Simulation summary

At the PBEsol level, tetragonal Mg2ZnCdO4 [P-4m2, No. 115] (-2% uniaxial strain along [110]) shows an electron band mass of 0.24 mₑ.

At the PBE level, Ge2N2O [Cmc21] (-1% biaxial strain in the (100) plane) shows an electron band mass of 0.32 mₑ.